Calculated properties

At the DFT-HSE06 level, a neutral Sc antisite on the Al site (site 2 of 2) in YScAl2N4 (P2/m, No. 10) (simulation box of 32 atoms) shows a computed max. energy gap near EF of 1.565 eV and a computed HOMO-LUMO gap of 1.565 eV.
At the PBE0 level, Ge substituting for Ga (site 4 of 6) in Ga3P2As (P3m1, No. 156) (1 in every 18 substituted) shows a computed max. energy gap near EF of 1.041 eV, a computed HOMO-LUMO gap of 0.069 eV and a largest single-site spin moment (m_max) of 0.121 μB.